Calculated properties

monoclinic HfZr$_4$TiSn$_2$ in C2/m | DFT-LDA (remark: doubtful: it includes the strain energy of another functional's geometry) | mixing energy relative to Zr$_5$TiSn$_2$ and Hf$_5$TiSn$_2$ in the I4/mmm structure: 3.440 meV atom⁻¹